Simulation summary

Within CCSD(T)//ωB97X-D3(BJ), the reaction SnF2Br2(g) → SnF2Br(g) + Br(g) (remark: not checked against measurements) is found to have a bond dissociation energy at 0 K of 3.06 eV.
An O atom (bonded to 3 In at 2.07 to 2.14 Å) in amorphous In-Zn oxide (In:Zn = 5:1) (defect-free, quenched sample 2) was studied in r2SCAN with semicore states (remark: such values missed their lab check; a learned potential made the glass), where its ¹⁷O quadrupolar coupling constant C_Q equals 4.19 MHz.
the reaction CCH2CH2CCCHCHC* → CCH2CH2C* + CCHCHC* on Ir(111) precovered with 5.8 O per nm² (1.03 nm² cell) was studied in optB88-vdW//rev-vdW-DF2 (remark: not checked against measurements; the layer rearranges into a higher form than its reference, and a lower one may exist), where its ΔE_rxn (species adsorbed separately) equals 0.08 eV.
Within r2SCAN on r2SCAN+rVV10 geometries, one H2O molecule in amorphous SiBCN network in which 8% of the atoms are hydrogen (simulation cell Si28B24N54C8H10) (guest in the most stable position of one cell, its centre 2.28 Å from the nearest atom of the empty glass, nearest guest–host pair O–Si at 2.20 Å) (remark: not checked against measurements; the glass is a bond-switching model; for the intact gas, which may also react with the glass) is found to have a dissolution energy (referenced to the free gas, negative if favorable) of -0.71 eV.